Computed values

WRuGe2 [Fm-3m, no. 225], (110) face, 6.5-Å-thick slab by r²SCAN+D3(BJ)-ATM -> γ_surf 1.36 J m-2
Ba2Ca2Ag4TeS3F4 [I4mm, no. 107] by PBEsol+D3(BJ) -> CBM effective mass 0.29 m0
Sr2IrIn2 [C2/m, no. 12] by DFT (r2SCAN) (remark: doubtful: the k-mesh, or the interpolation on it, may be too coarse) -> lattice parameter a 12.03 angstrom, unit-cell edge length b 4.369 angstrom, cell length c 12.07 angstrom
Li8SnGeO8 [Amm2, no. 38] by DFT (PBEsol) -> relative permittivity ε_r (electronic contribution, averaged over directions) 3.173, n_avg (long-wavelength limit, mean over directions) 1.781
eulytite-type bismuth germanate, Ru(Bi), substituted fraction x = 1/8 by DFT (r2SCAN) -> net magnetic moment of the simulation cell (spin only) 1 μB, maximum local spin moment 0.687 μB
Pd5Ag2 [C2/c, no. 15], (001) face, 3.6-Å-thick slab by r²SCAN+SOC (remark: doubtful: it includes the strain energy of another functional's geometry) -> γ_surf 1.59 J m-2
CsK2Br3 [P-3m1], S substituting for Br (next to 6 K), 1 in 12 by DFT (r2SCAN) -> energy of substitution 3.06 eV
PtAu [P4/nmm, no. 129], (101) face, 10.6-Å-thick slab by PET-OMat-S (machine-learned potential) -> γ_surf 1.20 J m-2